DFT results

Co3Fe2Pt3 (space group P4mm, tetragonal) (-0.5% strain applied along the [100] axis) was studied in EAM (force field), where its energy difference ΔE with respect to the unstrained lattice equals 0.099 meV per atom and its uniaxial stress (tension positive) equals -0.538 GPa.